DFT results

a Si dangling bond (backed by one Ge, one O and one Si) near the interface of HfO2/SiO2 on Si0.5Ge0.5(001) strained to Si (0.4 Å into the Si0.5Ge0.5 from interface 4, the lower (001) face of Si0.5Ge0.5 against SiO2, total charge +1, reaction: Si-H + H on an anion → bare Si + H2) was studied in HSE06 hybrid DFT (remark: one path at one site in one model; the reactants have a lower arrangement; this method missed its lab check), where its activation barrier in the forward direction equals 0.90 eV and its reaction energy equals 0.23 eV.
near-interface regular oxygen atom, a-HfO2 on a-InGa3Zn2O8 (4.0 Å into the amorphous InGa3Zn2O8 from interface 2, total charge +1, reaction: O-H → H on another O, sought towards the channel's middle) was studied in HISS (remark: one path at one site in one model; not checked against measurements), where its activation barrier in the forward direction equals 1.27 eV.
Within HSE06 hybrid DFT, a Si dangling bond backed by two O and one Si near the SiO2/Si(111) interface (1.4 Å into the amorphous SiO2 from interface 1, total charge 0, reaction: Si• + NH3 → Si-NH2 + H) (remark: one path at one site in one model; the released atom ends up bonded, not free; an end point may not be fully relaxed; more than one step, with one saddle converged; not checked against measurements) is found to have an activation barrier in the forward direction of 0.12 eV.
Within HSE06 hybrid DFT, threefold-coordinated Si atom bonded to two N and one O, close to the Si4O5N2/Si(001) interface (1.9 Å into the amorphous Si4O5N2 from interface 1, total charge 0, reaction: Si• + H2O → Si-OH + H) (remark: one path at one site in one model; an end point may not be fully relaxed; more than one step, with one saddle converged; the path dips below its start; not checked against measurements) is found to have an activation barrier in the forward direction of 0.64 eV.